DFT results

LAK on r²SCAN geometries predicts that an O atom (bonded to 3 In and 1 Zn at 2.03 to 2.54 Å) in non-crystalline In-Zn oxide of metal composition In:Zn = 1:1 (undefected host, quenched structure no. 5) (remark: such values missed their lab check; a learned potential made the glass) has a C_Q (e²qQ/h) of ¹⁷O of 2.76 MHz.
HSE06 on r²SCAN geometries predicts that an O atom (bonded to 3 Ga; 2.38 Å from the defect) at interstitial H (charge -1; as H on metal; nearest metals Ga at 1.6 Å, Ga at 1.6 Å, Ga at 2.9 Å, Ga at 3.0 Å and Ga at 3.3 Å) in amorphous Ga-Zn oxide (Ga:Zn = 5:1) (remark: such values missed their lab check; a learned potential made the glass; usually not the lowest form at this charge) has a C_Q (e²qQ/h) of ¹⁷O of 5.76 MHz.
LAK on r²SCAN geometries gives an O atom (of a hydroxyl; neighbours In at 2.10 Å (which has 5 O), Zn at 2.14 Å (4 O), Zn at 2.23 Å (4 O); H at 0.975 Å; 0.97 Å from the defect) at interstitial H (charge +1; as a hydroxyl; nearest metals Zn at 2.3 Å, Zn at 2.6 Å, In at 2.7 Å, Ga at 2.7 Å and Zn at 2.7 Å) in a-InGaZnO4 cooled at a rate of 270 × 10¹² K/s (remark: such values missed their lab check; a learned potential made the glass) a C_Q (e²qQ/h) of ¹⁷O of -6.19 MHz and an EFG asymmetry parameter η of 0.41.
LAK on r²SCAN geometries gives an O atom (bonded to 1 In and 2 Zn at 1.85 to 2.06 Å) in amorphous 2:1:3 indium-gallium-zinc oxide (undefected host, quenched structure no. 6) (remark: such values missed their lab check; a learned potential made the glass) a C_Q (e²qQ/h) of ¹⁷O of 4.66 MHz.
LAK on r²SCAN geometries predicts that an O atom (bonded to 3 Ga; 2.33 Å from the defect) at interstitial H (charge -1; as H on metal; nearest metals Ga at 1.8 Å, In at 1.9 Å, Ga at 2.2 Å, Ga at 3.2 Å and Ga at 3.3 Å) in amorphous 1:4:1 indium-gallium-zinc oxide (remark: such values missed their lab check; a learned potential made the glass; usually not the lowest form at this charge; includes a lasting rearrangement of the glass) has a C_Q (e²qQ/h) of ¹⁷O of 5.24 MHz.
LAK on r²SCAN geometries predicts that an O atom (bonded to 4 In; 3.21 Å from the defect) at interstitial H (charge -1; as H on metal; nearest metals In at 1.9 Å, In at 2.0 Å, In at 2.9 Å, In at 3.3 Å and In at 3.4 Å) in amorphous-phase In2O3 (remark: such values missed their lab check; a learned potential made the glass; the structure isn't a minimum in HSE06; usually not the lowest form at this charge) has a C_Q (e²qQ/h) of ¹⁷O of -2.26 MHz.
HSE06 on r²SCAN geometries predicts that an O atom (bonded to 3 Ga; to 4 Ga without the defect; 2.19 Å from the defect) at an O vacancy (charge +2; the missing O was bonded to 3 Ga; nearest metals Ga at 2.1 Å, Ga at 2.1 Å, Ga at 2.2 Å, Ga at 3.1 Å and Ga at 3.1 Å) in amorphous-phase Ga2O3 (remark: such values missed their lab check; a learned potential made the glass) has a C_Q (e²qQ/h) of ¹⁷O of 4.22 MHz.
DFT (r2SCAN) gives an O atom (bonded to 3 In and 1 Zn; 3.70 Å from the defect) at an O vacancy (charge 0; the missing O was bonded to 4 In; nearest metals In at 1.4 Å, In at 2.0 Å, In at 2.4 Å, In at 2.8 Å and Zn at 3.7 Å) in amorphous In-Zn oxide (In:Zn = 2:1) (remark: such values missed their lab check; a learned potential made the glass) a C_Q (e²qQ/h) of ¹⁷O of 1.14 MHz and an EFG asymmetry parameter η of 0.47.
LAK on r²SCAN geometries predicts that an O atom (bonded to 4 Zn at 1.94 to 2.06 Å) in non-crystalline Ga-Zn oxide of metal composition Ga:Zn = 1:5 (undefected host, quenched structure no. 6) (remark: such values missed their lab check; a learned potential made the glass) has a C_Q (e²qQ/h) of ¹⁷O of 2.43 MHz.
LAK on r²SCAN geometries predicts that an O atom (bonded to 1 Ga and 3 Zn; 3.97 Å from the defect) at an O vacancy holding one H (charge +1; as H on metal; the missing O was bonded to 1 In and 3 Zn; nearest metals Zn at 1.9 Å, Zn at 2.3 Å, Zn at 2.5 Å, In at 2.8 Å and Zn at 3.8 Å) in amorphous 2:1:2 indium-gallium-zinc oxide (remark: such values missed their lab check; a learned potential made the glass) has a C_Q (e²qQ/h) of ¹⁷O of 1.52 MHz.
LAK on r²SCAN geometries predicts that an O atom (bonded to 1 In and 2 Ga at 1.83 to 2.09 Å) in amorphous In-Ga oxide (In:Ga = 1:2) (defect-free, quenched sample 4) (remark: such values missed their lab check; a learned potential made the glass) has a C_Q (e²qQ/h) of ¹⁷O of 4.58 MHz.
LAK on r²SCAN geometries predicts that an O atom (bonded to 1 In and 3 Zn; 3.39 Å from the defect) at an O vacancy (charge 0; the missing O was bonded to 2 In and 1 Zn; nearest metals Zn at 1.6 Å, In at 1.7 Å, In at 1.8 Å, In at 3.3 Å and Zn at 3.6 Å) in non-crystalline In-Zn oxide of metal composition In:Zn = 1:2 (remark: such values missed their lab check; a learned potential made the glass) has a C_Q (e²qQ/h) of ¹⁷O of 2.95 MHz.
DFT (r2SCAN) predicts that an O atom (bonded to 2 In and 2 Zn; 2.72 Å from the defect) at an O vacancy holding two H (charge 0; as two H on metals; the missing O was bonded to 2 In, 1 Ga and 1 Zn; nearest metals Zn at 2.1 Å, Ga at 2.1 Å, In at 2.2 Å, In at 2.3 Å and In at 3.4 Å) in amorphous 5:1:3 indium-gallium-zinc oxide (remark: such values missed their lab check; a learned potential made the glass) has a C_Q (e²qQ/h) of ¹⁷O of -3.12 MHz and an EFG asymmetry parameter η of 0.53.
r²SCAN with semicore states predicts that an O atom (bonded to 3 Ga at 1.83 to 1.87 Å) in non-crystalline In-Ga oxide of metal composition In:Ga = 1:5 (undefected host, quenched structure no. 8) (remark: such values missed their lab check; a learned potential made the glass) has a C_Q (e²qQ/h) of ¹⁷O of 5.59 MHz.
DFT (r2SCAN) gives an O atom (bonded to 1 In and 2 Zn; 3.01 Å from the defect) at an O vacancy (charge 0; the missing O was bonded to 1 In, 1 Ga and 2 Zn; nearest metals Ga at 1.6 Å, Zn at 1.7 Å, In at 2.1 Å, Zn at 2.6 Å and Ga at 3.3 Å) in amorphous 1:1:4 indium-gallium-zinc oxide (remark: such values missed their lab check; a learned potential made the glass) a C_Q (e²qQ/h) of ¹⁷O of 5.57 MHz and an EFG asymmetry parameter η of 0.60.
HSE06 on r²SCAN geometries gives an O atom (bonded to 4 In; 3.01 Å from the defect) at an O vacancy holding two H (charge 0; as two H on metals; the missing O was bonded to 3 In; nearest metals In at 2.0 Å, In at 2.1 Å, In at 2.2 Å, In at 3.3 Å and Zn at 3.3 Å) in non-crystalline In-Zn oxide of metal composition In:Zn = 5:1 (remark: such values missed their lab check; a learned potential made the glass) a C_Q (e²qQ/h) of ¹⁷O of 1.92 MHz.
HSE06 on r²SCAN geometries gives an O atom (bonded to 1 Ga and 3 Zn; 2.91 Å from the defect) at an O vacancy with one H 2.1 Å away (charge +1; as H on metal; the missing O was bonded to 3 Ga; the metals nearest to the vacant site are Ga at 1.9 Å, Ga at 2.2 Å, Ga at 2.4 Å, Zn at 2.6 Å and Zn at 2.7 Å) in non-crystalline Ga-Zn oxide of metal composition Ga:Zn = 1:2 (remark: such values missed their lab check; a learned potential made the glass) a C_Q (e²qQ/h) of ¹⁷O of -3.25 MHz.
HSE06 on r²SCAN geometries gives an O atom (bonded to 1 In and 3 Zn; 2.73 Å from the defect) at two interstitial H from a split H2 (charge 0; as one H on metal and a hydroxyl; the metals nearest to either H are Zn at 1.6 Å, Zn at 1.7 Å, Zn at 2.5 Å, Zn at 2.5 Å and In at 2.7 Å) in amorphous In-Zn oxide (In:Zn = 1:3) (remark: such values missed their lab check; a learned potential made the glass; includes a lasting rearrangement of the glass) a C_Q (e²qQ/h) of ¹⁷O of -1.10 MHz.
DFT (r2SCAN) predicts that an O atom (bonded to 4 In; 2.96 Å from the defect) at an O vacancy with one H 3.3 Å away (charge -1; as H on metal; the missing O was bonded to 3 In and 1 Zn; the metals nearest to the vacant site are In at 1.7 Å, In at 2.1 Å, In at 2.5 Å, In at 2.7 Å and Zn at 3.7 Å) in amorphous 3:1:2 indium-gallium-zinc oxide (remark: such values missed their lab check; a learned potential made the glass; it may ionize in a larger cell; metals trap two of the electrons, and in HSE06 such forms are almost never as stable as charge +1) has a C_Q (e²qQ/h) of ¹⁷O of 2.66 MHz and an EFG asymmetry parameter η of 0.49.
HSE06 on r²SCAN geometries predicts that an O atom (bonded to 1 In and 2 Ga; to 1 In and 3 Ga without the defect; 1.51 Å from the defect) at an O vacancy (charge +2; the missing O was bonded to 1 In and 2 Ga; nearest metals Ga at 1.8 Å, Ga at 2.3 Å, In at 2.5 Å, In at 3.1 Å and In at 3.4 Å) in amorphous In-Ga oxide (In:Ga = 1:1) (remark: such values missed their lab check; a learned potential made the glass) has a C_Q (e²qQ/h) of ¹⁷O of 4.13 MHz.
LAK on r²SCAN geometries predicts that an O atom (bonded to 2 Ga and 1 Zn at 1.83 to 2.00 Å) in non-crystalline Ga-Zn oxide of metal composition Ga:Zn = 1:1 (undefected host, quenched structure no. 7) (remark: such values missed their lab check; a learned potential made the glass; the sign means little, as η is near 1) has a C_Q (e²qQ/h) of ¹⁷O of 3.88 MHz.
LAK on r²SCAN geometries gives an O atom (bonded to 2 In and 1 Ga; 3.52 Å from the defect) at an O vacancy holding one H (charge +1; as H on metal; the missing O was bonded to 3 In and 1 Ga; nearest metals In at 2.2 Å, In at 2.2 Å, In at 2.2 Å, Ga at 2.3 Å and Ga at 4.0 Å) in non-crystalline In-Ga oxide of metal composition In:Ga = 2:1 (remark: such values missed their lab check; a learned potential made the glass) a C_Q (e²qQ/h) of ¹⁷O of 4.80 MHz.
DFT (r2SCAN) gives an O atom (bonded to 1 In and 2 Ga; 2.56 Å from the defect) at an O vacancy holding one H (charge +1; as H on metal; the missing O was bonded to 2 In and 1 Ga; nearest metals Ga at 1.9 Å, In at 1.9 Å, In at 2.5 Å, Ga at 2.9 Å and Zn at 3.0 Å) in amorphous 2:3:1 indium-gallium-zinc oxide (remark: such values missed their lab check; a learned potential made the glass) a C_Q (e²qQ/h) of ¹⁷O of 6.15 MHz and an EFG asymmetry parameter η of 0.35.
HSE06 on r²SCAN geometries predicts that an O atom (bonded to 1 In, 1 Ga and 1 Zn; 2.75 Å from the defect) at an O vacancy (charge 0; the missing O was bonded to 2 In, 1 Ga and 1 Zn; nearest metals Zn at 1.7 Å, Ga at 1.7 Å, In at 2.4 Å, In at 2.4 Å and Ga at 3.3 Å) in amorphous 4:1:1 indium-gallium-zinc oxide (remark: such values missed their lab check; a learned potential made the glass) has a C_Q (e²qQ/h) of ¹⁷O of 5.99 MHz.
HSE06 on r²SCAN geometries gives an O atom (bonded to 1 In and 2 Ga; 3.18 Å from the defect) at an O vacancy (charge 0; the missing O was bonded to 4 In; nearest metals In at 1.7 Å, In at 2.1 Å, In at 2.1 Å, In at 2.3 Å and Ga at 3.3 Å) in amorphous In-Ga-Zn oxide (In:Ga:Zn = 3:2:1) (remark: such values missed their lab check; a learned potential made the glass) a C_Q (e²qQ/h) of ¹⁷O of 4.49 MHz.
LAK on r²SCAN geometries predicts that an O atom (bonded to 2 Ga and 1 Zn; 3.88 Å from the defect) at interstitial H (charge -1; as a hydroxyl; nearest metals Zn at 2.3 Å, Ga at 2.4 Å, Ga at 2.5 Å, Zn at 2.6 Å and Ga at 3.3 Å) in non-crystalline Ga-Zn oxide of metal composition Ga:Zn = 2:1 (remark: such values missed their lab check; a learned potential made the glass; it may ionize in a larger cell; metals trap two of the electrons; the sign means little, as η is near 1) has a C_Q (e²qQ/h) of ¹⁷O of -4.76 MHz.
HSE06 on r²SCAN geometries gives an O atom (bonded to 4 In; 3.14 Å from the defect) at interstitial H (charge -1; as a hydroxyl; nearest metals In at 2.6 Å, Zn at 2.8 Å, In at 2.8 Å, In at 2.9 Å and In at 3.0 Å) in amorphous 3:1:1 indium-gallium-zinc oxide (remark: such values missed their lab check; a learned potential made the glass; it may ionize in a larger cell; metals trap two of the electrons, and in HSE06 such forms are almost never as stable as charge +1; includes a lasting rearrangement of the glass) a C_Q (e²qQ/h) of ¹⁷O of 2.44 MHz.
DFT (r2SCAN) predicts that an O atom (bonded to 4 In; 1.82 Å from the defect) at interstitial H (charge -1; as a hydroxyl; nearest metals In at 2.6 Å, In at 2.6 Å, In at 2.7 Å, In at 2.7 Å and In at 3.1 Å) in non-crystalline In-Ga oxide of metal composition In:Ga = 3:1 (remark: such values missed their lab check; a learned potential made the glass; metals trap two of the electrons, and in HSE06 such forms are almost never as stable as charge +1; includes a lasting rearrangement of the glass) has a C_Q (e²qQ/h) of ¹⁷O of -2.68 MHz and an EFG asymmetry parameter η of 0.37.
LAK on r²SCAN geometries predicts that an O atom (bonded to 4 Zn; 2.50 Å from the defect) at interstitial H (charge +1; as a hydroxyl; nearest metals Zn at 2.2 Å, Zn at 2.4 Å, Zn at 2.4 Å, Zn at 2.7 Å and In at 2.7 Å) in non-crystalline In-Zn oxide of metal composition In:Zn = 1:5 (remark: such values missed their lab check; a learned potential made the glass; includes a lasting rearrangement of the glass) has a C_Q (e²qQ/h) of ¹⁷O of 2.53 MHz.
HSE06 on r²SCAN geometries gives an O atom (bonded to 4 Zn; 2.91 Å from the defect) at an O vacancy holding two H (charge 0; as two H on metals; the missing O was bonded to 1 Ga and 3 Zn; nearest metals Ga at 1.6 Å, Zn at 2.1 Å, Zn at 2.2 Å, Zn at 2.7 Å and Zn at 3.4 Å) in amorphous 1:3:6 indium-gallium-zinc oxide (remark: such values missed their lab check; a learned potential made the glass) a C_Q (e²qQ/h) of ¹⁷O of -1.33 MHz.
LAK on r²SCAN geometries predicts that an O atom (bonded to 1 Ga and 2 Zn; 3.32 Å from the defect) at interstitial H (charge +1; as a hydroxyl; nearest metals Zn at 2.4 Å, Ga at 2.5 Å, In at 2.7 Å, In at 2.7 Å and In at 3.0 Å) in amorphous In-Ga-Zn oxide (In:Ga:Zn = 5:1:6) (remark: such values missed their lab check; a learned potential made the glass; includes a lasting rearrangement of the glass) has a C_Q (e²qQ/h) of ¹⁷O of 4.41 MHz.